First-principles data

When (001)-oriented polar orthorhombic Hf0.5Zr0.5O2 (space group Pca2_1) between short-circuited oxygen-terminated IrO2(100) electrodes (8 cation planes thick, ordered alloy, rutile IrO2 strained to fit the film, abrupt single-domain model, polarization counted from cubic fluorite, with 1/2 O removed and 1/2 F added for each outermost cation at its top interface, polarized toward the top interface) is calculated with r2SCAN+rVV10 (remark: not checked against measurements; an electrode reconstructed; the film became distorted at an interface; the reference film became distorted at an interface; includes any change in the interface's reconstruction), the energy change from the stoichiometric interface (relative to O2 and F2 at 0 K, uncorrected) is -0.95 eV per O replaced.
We ran r2SCAN on a Zn atom (bonded to 4 O; 3.43 Å from the defect) at interstitial H (charge -1; as a hydroxyl; nearest metals In at 2.5 Å, Zn at 2.6 Å, In at 2.7 Å, In at 2.7 Å and Zn at 2.8 Å) in amorphous In-Ga-Zn-O (In:Ga:Zn = 1:2:1) (remark: such values missed their lab check; a learned potential made the glass; it may ionize in a larger cell; metals trap two of the electrons, and in HSE06 such forms are almost never as stable as charge +1; includes a lasting rearrangement of the glass) and found that its electric quadrupole interaction constant C_Q(⁶⁷Zn) is 36.3 MHz and its quadrupolar asymmetry parameter ηQ is 0.30.
We ran HSE06 on a fluorine dopant on an oxygen site next to a titanium dopant on a hafnium site in baddeleyite-type HfO2 (charge -1, spin 1, on the O site with 3 Hf at a mean 2.08 Å, about C1 symmetry, nucleus: O with 3 Hf at 2.10 to 2.19 Å and 1 Ti at 2.23 Å, 2.23 Å from the atom with the most spin) and found that its a_iso(¹⁷O) is 1.81 MHz, its A_dip(¹⁷O) (A∥ = A_iso + 2A_dip) is -0.97 MHz, its net unpaired spin inside the atomic Voronoi polyhedron is 0.041 electrons, its atomic s spin population ρs (PAW sphere) is -0.001 electrons and its integrated p spin density inside the atomic PAW sphere is 0.005 electrons.
We ran rev-vdW-DF2 on the reaction Mo(PhMe)2* → Mo(PhMe)* + PhMe* on Mo(110) precovered with 9.1 NH per nm² (1.75 nm² cell) (remark: this method missed its lab check on clean surfaces' barriers; the layer has a lower arrangement that the search missed; the path may rise further; only an estimate, as no saddle converged) and found that its transition-state energy relative to the adsorbed reactant is 0.68 eV.
We ran LAK on r2SCAN geometries on an O atom (bonded to 1 In and 3 Zn; to 1 In and 2 Zn without the defect; 3.00 Å from the defect) at an O vacancy holding two H (charge 0; as two H on metals; the missing O was bonded to 1 Ga and 3 Zn; nearest metals Zn at 1.9 Å, Zn at 2.0 Å, Zn at 2.5 Å, Ga at 3.2 Å and Zn at 3.3 Å) in amorphous In-Ga-Zn-O (In:Ga:Zn = 2:1:3) (remark: such values missed their lab check; a learned potential made the glass) and found that its NQCC C_Q for ¹⁷O is 3.81 MHz.
We ran r2SCAN on 3C-SiC (F-43m) containing 1.5×10²¹ cm⁻³ of substitutional Cd_C (3.12% of the C sublattice) (periodic array of neutral dopants, at the undoped r2SCAN lattice, no spin-orbit coupling) (remark: not checked against measurements; its carriers are neither clearly free nor bound) and found that its mean energy of the minority-spin Cd p level in the conduction band (above the valence band edge) is 2.60 eV, its bottom of the minority-spin Cd p level in the conduction band (above the valence band edge) is 2.44 eV, its top of the minority-spin Cd p level in the conduction band (above the valence band edge) is 2.86 eV, its filling of the minority-spin Cd p level in the conduction band is 0.0 % and its share on Cd of the minority-spin Cd p level in the conduction band is 28 %.
We ran r2SCAN on scandium-doped ZrO2, monoclinic P21/c polymorph, 12.5% cation-site substitution, 3.12% of O sites vacant as compensation (clamped to the polar phase's (001) plane at 0% biaxial strain, in its own lowest orientation, one quasi-random Zr28Sc4O62 cell) (remark: not checked against measurements) and found that its smallest pseudocubic lattice constant is 5.074 Å, its middle pseudocubic lattice parameter is 5.251 Å and its longest pseudocubic axis is 5.321 Å.
We ran optB86b-vdW on r2SCAN geometries on a substitutional iron impurity in Re (space group P63/mmc, no. 194) and found that its local magnetic moment on Fe is 0 μ_B.